Computed values

Calculations on Cu2CdSnTe3S (010) (Cm, monoclinic) (top layer half a plane of Te, then Cu) with r²SCAN+rVV10 yield an outward displacement of the outermost Te atoms relative to the slab centre of 0.25 Å.
With r2SCAN, we obtain for U2N2Se (01-11) (P-3m1, trigonal) (top layer N, then U) an outward displacement of the outermost N atoms relative to the slab centre of -0.17 Å.
With r²SCAN+U+rVV10, we obtain for the (10-10) surface of Rb3W2Cl9 (P63/mmc) (ending in half a plane of RbCl over 2 Cl) an outward displacement of the outermost Rb atoms relative to the slab centre of -0.24 Å and an outward displacement of the outermost Cl atoms relative to the slab centre of 0.00 Å.
With r2SCAN, we obtain for the (001) surface of Hf4CuP (P4/mcc) (ending in half a plane of CuP over 4 Hf) an outward displacement of the outermost Cu atoms relative to the slab centre of 0.07 Å and an outward displacement of the outermost P atoms relative to the slab centre of -0.26 Å.
With r2SCAN, we obtain for the (10-11) surface of Co3In2S2 (R-3m) (ending in half a plane of CoIn over S) an outward displacement of the outermost Co atoms relative to the slab centre of -0.18 Å and an outward displacement of the outermost In atoms relative to the slab centre of -0.09 Å.
Calculations on Mg2Sn3O8 (11-20) (P63mc, hexagonal) (top layer O, then half a plane of Sn2O2 and Mg2SnO4) with r2SCAN yield an outward displacement of the outermost O atoms relative to the slab centre of -0.01 Å.
With r2SCAN, we obtain for the (0001) surface of Ba5(PO4)3F (P63/m) (ending in half a plane of Ba over 3 O) an outward displacement of the outermost Ba atoms relative to the slab centre of -0.16 Å.
With r²SCAN+U, we obtain for ZnVP2O7 (110) (P21/c, monoclinic) (top layer O, then O and ZnVO5) an outward displacement of the outermost O atoms relative to the slab centre of -0.07 Å.
Calculations on NiAs-type PdSb (0001) (top layer half a plane of Sb, then Pd) with r2SCAN yield an outward displacement of the outermost Sb atoms relative to the slab centre of -0.14 Å.
Calculations on La4IrPtAu2 (111) (P2/m, monoclinic) (top layer La4IrPtAu2, then La4IrPtAu2) with r2SCAN yield an outward displacement of the outermost Ir atoms relative to the slab centre of -0.11 Å, an outward displacement of the outermost Au atoms relative to the slab centre of 0.03 Å and an outward displacement of the outermost Pt atoms relative to the slab centre of -0.04 Å.
With r²SCAN+rVV10, we obtain for In4Se3 (100) (Pnnm, orthorhombic) (top layer In, then In and InSe) an outward displacement of the outermost In atoms relative to the slab centre of -0.85 Å.
With r²SCAN+rVV10, we obtain for the (100) surface of Rb2HgSnTe4 (I-42m) (ending in 2 Te over Rb2HgSn) an outward displacement of the outermost Te atoms relative to the slab centre of 0.04 Å.
Calculations on HgIn4Te3 (010) (Pmn21, orthorhombic) (top layer In2Te2, then Te) with r²SCAN+rVV10 yield an outward displacement of the outermost In atoms relative to the slab centre of -0.50 Å and an outward displacement of the outermost Te atoms relative to the slab centre of 0.12 Å.
With r2SCAN, we obtain for La3AgSnS7 (10-10) (P63, hexagonal) (top layer half a plane of Ag, then 2 S) an outward displacement of the outermost Ag atoms relative to the slab centre of -0.19 Å.
With r2SCAN, we obtain for SrPtZn (101) (Pnma, orthorhombic) (top layer Sr, then SrPt) an outward displacement of the outermost Sr atoms relative to the slab centre of 0.09 Å.
Calculations on Ba2CrO3F (001) (P4/nmm, tetragonal) (top layer F, then Ba) with r²SCAN+U yield an outward displacement of the outermost F atoms relative to the slab centre of -0.12 Å.